Calculated properties

At the GGA-PBEsol level, a (0001) film of Pt3Zn2 (about 11 Å thick ({111} on the underlying cubic axes)) shows a lattice parameter a of 2.802 Å, a mean nearest-neighbour (NN) spacing of 2.582 Å and a thickness between the outermost atoms of 8.158 Å.